Computed values

formula; symmetry; case; theory; result
ordered Mg0.75Cd0.25F2; Cmmm; -; hybrid DFT (HSE06); "theoretical maximum gap around the Fermi energy 6.954 eV; theoretical HOMO-LUMO energy gap ΔE_HL 6.954 eV"
VRbN2; Fd-3m; -; hybrid DFT (HSE06); "theoretical maximum gap around the Fermi energy 1.283 eV; theoretical HOMO-LUMO energy gap ΔE_HL 1.283 eV"
AuAgCs2Cl6; I4/mmm; -; DFT (PBEsol); theoretical maximum gap around the Fermi energy 1.442 eV
Ga4Al3P2As5; Cm; neutral As-on-Ga antisite (site 4 of 4), 42-atom cell; hybrid DFT (HSE06); "theoretical maximum gap around the Fermi energy 0.889 eV; theoretical HOMO-LUMO energy gap ΔE_HL 0.889 eV"